Calculated properties

| formula | case | method | remark | result |
|---|---|---|---|---|
| bare TiN(100) | bis(ethylcyclopentadienyl)ruthenium adsorbed on a full inhibitor layer of benzaldehyde (bound by benzaldehyde → benzaldehyde*; 2.2 per nm²), 1.78 nm² cell | rev-vdW-DF2//r2SCAN+rVV10 | not checked against measurements | molecular E_ads, negative for exothermic adsorption -0.77 eV |
| a-HfO2 with 6.7 OH groups per nm² after chemisorption of Ru(DMBD)(CO)3 as Ru(DMBD)(CO)2* with loss of CO | reaction Ru(dmbd)(CO)2* + H2 → Ru(dmbd)(CO)(H2)* + CO, in-plane cell area 1.19 nm², pressure of the gas 10 Pa | transition-state theory on ωB97M-V//r2SCAN+rVV10 | not checked against measurements; one patch of a glass that a learned potential made; the ligand could probably leave far faster unaided; the precursor's own reaction is doubtful; with estimated vibrations | log10 of the first-order rate constant for reaction of the adsorbed species, in s⁻¹, at 250 °C -2.4 |
| clean (110) facet of W | reaction MoOF4 → MoF4* + O* at a full inhibitor layer of butanethiol (bound by BuSH → C4H9S* + ½ H2; 6.1 per nm²), less one molecule per cell,, in-plane cell area 1.48 nm², pressure of the gas 10 Pa | transition-state theory on optB88-vdW//r2SCAN+rVV10 | not checked against measurements; from a constrained structure, not a true saddle; the adsorbed precursor is ionized, so this holds only at about one per cell; the rate leaves out the wait in a deeper state, so may be far too fast; the reference layer relaxed to a lower form; the top may be a constrained point on the way into the layer; with estimated vibrations | Arrhenius E_a of the reaction from the adsorbed state at 400 °C 0.30 eV; log10 of the first-order rate constant for reaction of the adsorbed species, in s⁻¹, at 400 °C 9.9 |
| bare Cu(111) | reaction Si(NCO)4 → Si(NCO)3* + NCO* at a full inhibitor layer of aniline (bound by aniline → C6H6N* + ½ H2; 5.4 per nm²), less one molecule per cell,, 1.48 nm² cell, gas at 10 Pa | transition-state theory on rev-vdW-DF2//r2SCAN+rVV10 | not checked against measurements; a higher saddle may lie on the way; a surface atom is drawn up, over an unknown barrier; an unconfirmed saddle; with estimated vibrations | log10 of the first-order rate constant for reaction of the adsorbed species, in s⁻¹, at 250 °C -14.6 |